| Crystal | Symmetry | Case | Theory | Remark | Result |
|---|---|---|---|---|---|
| Ta₂W₂Mo | Fmm2, no. 42 | (010) surface plane, 6.8 Å film | DFT (PBE) | doubtful | average DOS within approximately ±0.2 eV of the Fermi level 0.956 states/eV per atom |
| Fe2Ni3 | - | (100) film, about 7 Å thick ({211} on the underlying cubic axes), with Pd for the outermost Ni | r2SCAN meta-GGA | - | average DOS within approximately ±0.2 eV of the Fermi level 0.796 states/eV per atom; spin polarisation of the electronic states near the Fermi level -64.77 %; highest spin magnetic moment among all atomic sites 3.160 μB |
| AuIn₂ | Fm3̄m, no. 225 | (110) surface plane, 11.8 Å film | WC | - | average DOS within approximately ±0.2 eV of the Fermi level 0.417 states/eV per atom |
| aluminum (Al) | - | (111)-cut slab, about 9 Å thick | DFT (PBEsol) | - | average DOS within approximately ±0.2 eV of the Fermi level 0.459 states/eV per atom |
| Ta₂BP | - | (112̄0)-cut slab, about 8 Å thick (on the ordered crystal's own axes), with C for the outermost B | WC | - | average DOS within approximately ±0.2 eV of the Fermi level 0.535 states/eV per atom |
| B20 manganese monosilicide | - | (001) surface plane, 6.7 Å film | DFT (PBEsol) | - | average DOS within approximately ±0.2 eV of the Fermi level 0.602 states/eV per atom; spin polarisation of the electronic states near the Fermi level -37.99 %; highest spin magnetic moment among all atomic sites 2.699 μB |
| ordered GaP₀.₅Sb₀.₅ | R3̄m, no. 166 | (112̄0) surface plane, 7.4 Å film | RPBE+D3 | - | average DOS within approximately ±0.2 eV of the Fermi level 0.391 states/eV per atom |
| CoNiSi₂ | P2₁, no. 4 | (100) surface plane, 13.2 Å film | DFT (PBE) | - | average DOS within approximately ±0.2 eV of the Fermi level 0.374 states/eV per atom |
| Li₃Au | Fm3̄m, no. 225 | - | DFT (PBE) | - | average DOS within approximately ±0.2 eV of the Fermi level 0.333 states/eV per atom; average band velocity magnitude at EF 7.120 10⁵ m/s |
| TiW | Cmmm, no. 65 | - | DFT (PBE) | - | average DOS within approximately ±0.2 eV of the Fermi level 1.406 states/eV per atom; average band velocity magnitude at EF 3.967 10⁵ m/s |
| AlB2-type TiB2 | P6/mmm | - | DFT (PBE) | - | average DOS within approximately ±0.2 eV of the Fermi level 0.127 states/eV per atom |
| tantalum digermanide (TaGe₂) | P6₂22, no. 180 | (0001) surface plane, 4.5 Å film | DFT (PBE) | - | average DOS within approximately ±0.2 eV of the Fermi level 0.568 states/eV per atom |
| PrAg₂Si₂ | I4/mmm, no. 139 | (100) surface plane, 4.2 Å film | DFT (PBE) | - | average DOS within approximately ±0.2 eV of the Fermi level 1.361 states/eV per atom; spin polarisation of the electronic states near the Fermi level 65.96 %; highest spin magnetic moment among all atomic sites 2.123 μB |
| CaNi₂Si₂ | I4/mmm, no. 139 | (100) surface plane, 6.0 Å film | DFT-LDA | - | average DOS within approximately ±0.2 eV of the Fermi level 0.534 states/eV per atom |
| CuSnO₂ | P4mm, no. 99 | ultrathin sheet, 1 layer | PBE+D3 | doubtful | average DOS within approximately ±0.2 eV of the Fermi level 0.256 states/eV per atom |
| K | - | (111) film, about 12 Å thick | r2SCAN+D3(BJ) | doubtful | average DOS within approximately ±0.2 eV of the Fermi level 0.831 states/eV per atom |
| CoNi₂ | - | (0001)-cut slab, about 12 Å thick ({111} on the underlying cubic axes), with Pt for the outermost Ni | DFT (PBEsol) | - | average DOS within approximately ±0.2 eV of the Fermi level 1.146 states/eV per atom; spin polarisation of the electronic states near the Fermi level -70.10 %; highest spin magnetic moment among all atomic sites 1.769 μB |
| MnFePdNi | P4mm, no. 99 | (110) surface plane, 7.6 Å film | DFT (PBEsol) | - | average DOS within approximately ±0.2 eV of the Fermi level 0.754 states/eV per atom; spin polarisation of the electronic states near the Fermi level -47.82 %; highest spin magnetic moment among all atomic sites 3.961 μB |
| RuCoGaAl | P4mm, no. 99 | (110) surface plane, 4.2 Å film | DFT (PBE) | - | average DOS within approximately ±0.2 eV of the Fermi level 1.549 states/eV per atom |
| YGa₂ | P6/mmm, no. 191 | (112̄0) surface plane, 10.6 Å film | DFT (PBE) | - | average DOS within approximately ±0.2 eV of the Fermi level 0.702 states/eV per atom |
| HfWVC₃ | P3m1, no. 156 | (112̄0) surface plane, 4.7 Å film | DFT (PBEsol) | - | average DOS within approximately ±0.2 eV of the Fermi level 0.545 states/eV per atom |
| Ti₂CSi | Imm2, no. 44 | (100) surface plane, 5.9 Å film | DFT (PBEsol) | - | average DOS within approximately ±0.2 eV of the Fermi level 0.947 states/eV per atom |
| alpha-Sn | Fd-3m | (111) surface, 15.1 Å film, hydrogen-capped | DFT (PBEsol) | doubtful | average DOS within approximately ±0.2 eV of the Fermi level 0.024 states/eV per atom |
| PdTaNbS6 | Cm | - | rev-vdW-DF2 | - | average DOS within approximately ±0.2 eV of the Fermi level 0.163 states/eV per atom |